{"compound": "anatase TiO2 with 4 interstitial H and 1 Ti vacancy in 16 formula units", "system": "stress-free P-4 cell, most stable atomic arrangement found", "method": "r2SCAN+rVV10", "remark": "not checked against measurements", "smallest nearest-neighbor distance around H [angstrom]": 0.993, "effective coordination number (ECN) of hydrogen": 1}
{"compound": "a proton bound to O at the 180° domain wall on (100) in tetragonal BaTiO3", "system": "with a and b clamped to SrTiO3, charge +1, defect at (0, 0.5, 0.5) of the non-polar parent's cell, one defect per 65 Å² of wall", "method": "r2SCAN+rVV10", "minimum bond length at H in the minimum-energy configuration at the domain wall [angstrom]": 0.96, "Q_B(H), lowest-energy site at the wall [e]": 0.54, "shortest H bond length in the preferred domain [angstrom]": 0.96, "Q_B(H), lower-energy domain [e]": 0.54}
{"compound": "a proton bound to O at the 180° domain wall on (010) in polar orthorhombic (Pca21) Hf0.5Zr0.5O2", "system": "with the tetragonal pattern reversed and the polar layers in register, which is locally Pbca, cations ordered in planes that alternate along c, charge +1, defect at (0.25, 0.25, 0.25) of the non-polar parent's cell, 4-fold O site, one defect per 53 Å² of wall", "method": "r2SCAN+rVV10", "remark": "the proton changes its anion as the wall passes; the defect changes its form as the wall passes", "minimum bond length at H in the minimum-energy configuration at the domain wall [angstrom]": 1.03, "Q_B(H), lowest-energy site at the wall [e]": 0.60}
{"compound": "proton bound to O at the 180° domain wall on (100) in tetragonal PbTiO3", "system": "SrTiO3-clamped a and b axes, net charge +1 on the defect, crystal coordinates (0.5, 0.5, 0) in the non-polar parent cell, defect density on the wall 1 per 65 Å²", "method": "r2SCAN+rVV10", "minimum bond length at H in the minimum-energy configuration at the domain wall [angstrom]": 0.97, "Q_B(H), lowest-energy site at the wall [e]": 0.54, "shortest H bond length in the preferred domain [angstrom]": 0.97, "Q_B(H), lower-energy domain [e]": 0.54}
{"compound": "proton bound to O at the head-to-tail 90° domain wall on (011) in polar orthorhombic (Pca21) HfO2", "system": "a twin that exchanges b and c, by the operation (a,c,b), charge +1, defect at (0.25, 0.75, 0.25) of the non-polar parent's cell, O site 3-fold in one domain and 4-fold in the other, one defect per 74 Å² of wall", "method": "r2SCAN+rVV10", "remark": "the proton changes its anion as the wall passes; the defect changes its form as the wall passes", "minimum bond length at H in the minimum-energy configuration at the domain wall [angstrom]": 0.97, "Q_B(H), lowest-energy site at the wall [e]": 0.57}